Computed values

MACE-MPA-0 (machine-learned potential) gives AlGa2BNP3 (Pm) a longitudinal speed of sound in a polycrystal of 5.850 km/s, a transverse speed of sound in a polycrystal of 3.250 km/s and an elastic Debye temperature of 428.8 K.
PET-OMat-S (machine-learned potential) gives In2Ga2AlPAs4 (Cm) a longitudinal speed of sound in a polycrystal of 4.630 km/s, a transverse speed of sound in a polycrystal of 2.632 km/s and an elastic Debye temperature of 296.8 K.
DFT-PBEsol gives CoCu (P-3m1) a longitudinal speed of sound in a polycrystal of 5.663 km/s, a transverse speed of sound in a polycrystal of 2.915 km/s and an elastic Debye temperature of 438.8 K.
DFT-PBEsol predicts that PbSbAsO6 (P312) has a longitudinal speed of sound in a polycrystal of 5.205 km/s, a transverse speed of sound in a polycrystal of 2.729 km/s and an elastic Debye temperature of 377.3 K.